First-principles data

trigonal In3 O2 Sc9 (P-3m1) / r²SCAN / average volume per atom: 19.1 Å³/atom
cubic Ag3 Na1 Se4 Ti1 (P-43m) / r²SCAN+rVV10 / calculated electronic band gap: 1.52 eV
cubic As3 Ge1 Th4 (Pm-3m) / r²SCAN / bulk modulus: 102 GPa
hexagonal Ga1 La1 Zn1 (P6$_3$/mmc), compare: structure / GGA-PBEsol / volume V from the PBE functional revised for solids (PBEsol): 22.43 Å³/atom / energy of formation ΔE$_f$ (GGA-PBEsol): -0.524 eV atom⁻¹
trigonal Ca1 Ge2 (P-3m1) / r²SCAN+rVV10 / net magnetic moment μ: 0.00 Bohr magnetons per atom
orthorhombic Pd1 Tb1 Y2 (Pnma) / r²SCAN (remark: 4f moments left out) / max. atomic moment: 0.08 μ_B / magnetization: 0.07 T / Fermi-level spin polarization magnitude: 4 %
monoclinic Ga2 Mg2 N4 Sr1 (Cm) / HSE / calculated electronic band gap: 3.01 eV
orthorhombic Ge1 Mg2 O4 (110) surface (Imma) / r²SCAN / specific surface energy: 1.13 J m-2
hexagonal Ca2 Ge3 La3 (10-12) surface (P6$_3$/mcm) / r²SCAN / specific surface energy: 0.82 J m-2
tetragonal Cu4 Rb1 S3 (P4/mmm) / r²SCAN / average volume per atom: 17.9 Å³/atom
α-MnO$_2$ / r²SCAN+U+rVV10 / enthalpy of formation: -1.82 eV atom⁻¹ [measured: MnO2 (pyrolusite, P42/mnm): formation enthalpy -520.03 kJ/mol (298 K)]
orthorhombic B1 Ga1 O4 Sn1 (Pnma) / r²SCAN / bulk modulus: 89 GPa
monoclinic Bi1 La15 Mo8 O48 (Cm) / HSE / net magnetic moment μ: 0.00 Bohr magnetons per atom
Cd3Se2S (Cc) / G0W0 with spin-orbit coupling / calculated electronic band gap: 1.81 eV
triclinic Cu19 Sn16 (P1) / r²SCAN / bulk modulus: 94 GPa
monoclinic Al31 Ge16 S16 Sb1 (P2) / r²SCANh / average volume per atom: 22.0 Å³/atom
tetragonal Ba24 Cr1 O40 Si7 (I-4m2) / r²SCAN / enthalpy of formation: -3.11 eV atom⁻¹
rhombohedral K1 Mg5 Sn2 (R-3m) / r²SCAN / average volume per atom: 27.5 Å³/atom
2H-TaSe$_2$ / r²SCAN+D4 (remark: the magnetic order is undecided) / max. atomic moment: 0.40 μ_B / Fermi-level spin polarization magnitude: 37 %
rhombohedral Ca3 S4 Sb2 Te2 (R-3m) / r²SCAN+rVV10 / enthalpy of formation: -1.41 eV atom⁻¹
cubic Pt1 Sn1 Ti6 (Pm-3) / r²SCAN / density: 7.44 g/cc / formation energy ΔE$_{cp}$ relative to the most competing phases: 24 meV per atom / cohesive energy: 5.13 eV atom⁻¹ / electronic density of states at the Fermi level N(E$_F$): 1.00 per eV per atom
Al2GeI8 (C2/m), Be on Al's site / r²SCAN+rVV10, against HSE06's band edges / deepest defect level measured from the nearest band edge: 1.00 eV / acceptor transition level of the dopant relative to the valence-band maximum: 1.00 eV
monoclinic B3 O6 Sc1 (111) surface (C2) / r²SCAN / specific surface energy: 0.58 J m-2
Bi7CrRu16O48 (P-31m) / r²SCAN / max. atomic moment: 2.46 μ_B / magnetization: 0.00 T / Fermi-level spin polarization magnitude: 0.00 % / lowest energy among non-FM spin configurations, referenced to FM: -75.3 meV per magnetic atom